First-principles data

crystal  symmetry  case  functional  remark  isotropic hyperfine parameter a(⁶⁹Ga) [MHz]  Ga-69 dipolar hyperfine constant A_dip (A∥ = A_iso + 2A_dip) [MHz]
wurtzite GaN  P63mc  Ca on Ga's site next to S on N's site, charge +1, spin 1/2, about Cs symmetry, nucleus: Ga with 4 N at 1.93 to 1.95 Å, 3.34 Å from the atom with the most spin  PBEsol on HSE06 geometries  the isotropic part lacks core polarization  -13.5  0.52